Calculated properties

[DFT-PBEsol] hexagonal yttrium oxide sulfide, (11-20) in-plane biaxial strain of +2%: hole mass (harmonic mean over directions) = 0.866 m_e
[DFT-r2SCAN] Al3 La2 O9 Y1 in P-3m1, +0.8% strain applied along the [11-20] axis: hole mass (harmonic mean over directions) = 0.874 m_e, energy relative to the unstrained cell = 0.774 meV/atom, uniaxial stress, positive in tension = 2.906 GPa
[GFN1-xTB (tight binding)] Ag1 Cl2 Cu1 in P3m1, +3.6% biaxial strain in (0001), no Poisson relaxation (remark: doubtful): hole mass (harmonic mean over directions) = 5.072 m_e
[DFT-PBE] B3 Ga2 P5 in Imm2, uniaxial strain ∥ [001]: +2.4%, transverse dimensions constant (remark: doubtful: the gap is so narrow that the bands may be inverted): hole mass (harmonic mean over directions) = 0.307 m_e